Simulation summary

Zr4GeC2As (11-20) (space group P-6m2, #187), 5.0 Å thick layer
functional: LDA
DOS within ~0.2 eV of E_F: 0.495 states/eV per atom

Cd4HgO5 (space group C2/m), (100) surface, 19.3 Å film
functional: PBEsol
DOS within ~0.2 eV of E_F: 0.089 states/eV per atom

Cu8Al, (100) film, about 8 Å thick ({110} on the underlying cubic axes)
functional: SOGGA
remark: doubtful
DOS within ~0.2 eV of E_F: 0.293 states/eV per atom

InNiLa (10-10) (space group P-62m, #189), 19.2 Å thick layer
functional: HSE06
DOS within ~0.2 eV of E_F: 0.669 states/eV per atom